{"formula": "FeAl6Si2", "sg": "P-62m", "case": "substitutional Ge impurity at the Si site (Ge_{Si}), substituted fraction x = 1/6", "xc": "DFT-LDA", "average DOS within approximately ±0.4 eV of the Fermi level [states/eV per atom]": 0.367}
{"formula": "TiRuO3", "sg": "P21/m", "case": "Pt substituting for Ti, 1 in 8", "xc": "r²SCAN", "a-axis length [Å]": 5.319, "unit cell dimension b [Å]": 3.194, "cell parameter along the c axis [Å]": 7.277, "per-atom volume change ΔV/V0 [%]": 1.536}
{"formula": "CaRh2GaGe (100) surface", "sg": "I4mm", "case": "film thickness 10.4 Å", "xc": "HSE", "average DOS within approximately ±0.2 eV of the Fermi level [states/eV per atom]": 0.411}
{"formula": "IrBi2", "sg": "C2/m", "xc": "GGA-PBEsol", "bulk modulus B0 [GPa]": 52}